Computed values

Within LDA, ZrO2 (polar orthorhombic Pca2₁) doped with Lu on 6.25% of the cation sublattice and charge-balanced by vacancies on 1.56% of O sites (film orientation (001), 0% biaxial strain, Zr30Lu2O63 simulation cell, one quasi-random structure) (remark: not checked against measurements) is found to have a mean static permittivity (at fixed strain) of 24.5, a static permittivity normal to the film (at fixed strain) of 26.6, a mean optical permittivity of 5.41, a static permittivity along the long axis a (at fixed strain) of 20.9, a static permittivity along b (at fixed strain) of 26.0 and a static permittivity along the polar axis c (at fixed strain) of 26.6. Within r2SCAN, In-doped tetragonal (P42/nmc) HfO2 with In on 6.25% of cation sites and compensating vacancies on 1.56% of O sites (epitaxial constraint: polar phase (001), biaxial strain 0%, orientation of lowest energy for this phase, 1 SQS, Hf30In2O63) (remark: the same calculation in r2SCAN+rVV10 missed its lab check; the tetragonal cell is distorted, and is tetragonal only on average) is found to have a mean static permittivity (at fixed strain) of 30.1, a static permittivity normal to the film (at fixed strain, with its fourfold axis in the film's plane) of 35.6, a lowest principal static permittivity (at fixed strain) of 18.7, a middle principal static permittivity (at fixed strain) of 35.3 and a highest principal static permittivity (at fixed strain) of 36.2. N-doped rutile TiO2 (2 N on O sites and 1 O vacancy per 8 formula units) (lowest-energy configuration found, relaxed at zero stress, space group Imm2, ideal rutile axes a ≤ b, single domain, clamped, 0 K) was studied in PBEsol (remark: the same calculation in r2SCAN+rVV10 missed its lab check; undoped rutile TiO2 comes out much too soft), where its mean static permittivity equals 78.0, its static permittivity along a equals 64.5, its static permittivity along b equals 64.5 and its static permittivity along c equals 105. Within HSE06, Ti-substituted HfO2 (monoclinic, P21/c) with a Ti cation fraction of 9.38% (cell and ions relaxed to zero stress, single Hf29Ti3O64 SQS cell) is found to have a mean static permittivity (at fixed strain) of 18.9, a lowest principal static permittivity (at fixed strain) of 15.2, a middle principal static permittivity (at fixed strain) of 19.3 and a highest principal static permittivity (at fixed strain) of 22.0. Hf0.5Zr0.5O2 in the polar orthorhombic Pca2_1 structure with Y replacing 6.25% and Ce replacing 3.12% of the cations, charge-balanced by vacancies on 1.56% of the O sites (cell and ions relaxed to zero stress, single Zr15Hf14Y2CeO63 SQS cell) was studied in r2SCAN, where its mean static permittivity (at fixed strain) equals 24.4, its static permittivity along the long axis a (at fixed strain) equals 21.1, its static permittivity along b (at fixed strain) equals 25.7 and its static permittivity along the polar axis c (at fixed strain) equals 26.3. monoclinic (P21/c) Hf0.5Zr0.5O2 with Ca on 3.12% of the cation sites and compensating vacancies on 1.56% of the O sites (clamped to the polar phase's (001) plane at -2% biaxial strain, in its own lowest orientation, one quasi-random Zr16Hf15CaO63 cell) was studied in PBEsol (remark: not checked against measurements), where its mean static permittivity (at fixed strain) equals 18.3, its static permittivity normal to the film (at fixed strain, with its long axis along the film's normal and its twofold axis in the film's plane) equals 15.7, its mean optical permittivity equals 5.10, its lowest principal static permittivity (at fixed strain) equals 15.4, its middle principal static permittivity (at fixed strain) equals 19.3 and its highest principal static permittivity (at fixed strain) equals 20.2. Within PBEsol, polar orthorhombic (Pca21) ZrO2 with Ce on 6.25% of the cation sites ((001) film at +3% biaxial strain, one quasi-random Zr30Ce2O64 cell) (remark: not checked against measurements) is found to have a mean static permittivity (at fixed strain) of 32.4, a static permittivity normal to the film (at fixed strain) of 33.2, a mean optical permittivity of 5.67, a static permittivity along the long axis a (at fixed strain) of 25.1, a static permittivity along b (at fixed strain) of 38.9 and a static permittivity along the polar axis c (at fixed strain) of 33.2. Within r2SCAN, monoclinic (P21/c) HfO2 with La on 6.25% of the cation sites and Ta on 6.25% of the cation sites (stress-free, one quasi-random Hf28La2Ta2O64 cell) is found to have a mean static permittivity (at fixed strain) of 19.5, a lowest principal static permittivity (at fixed strain) of 15.8, a middle principal static permittivity (at fixed strain) of 20.3 and a highest principal static permittivity (at fixed strain) of 22.4.